Simulation summary

C6H16Al2Cl4N2 (space group P-1), -0.5% uniaxial strain along [010]
functional: HISS
calculated lowest direct bandgap: 7.963 eV

tetragonal Cu₂CsP (space group #141), under 2 GPa
functional: B3PW91
calculated lowest direct bandgap: 2.266 eV

orthorhombic La₂MgO₄ (space group #64), cell parameters taken from MgIn₂O₄
functional: DD-RSH-CAM
calculated lowest direct bandgap: 5.466 eV

ZnAl2O4 spinel (space group Fd-3m), -0.5% uniaxial strain along [110]
functional: WC
calculated lowest direct bandgap: 3.977 eV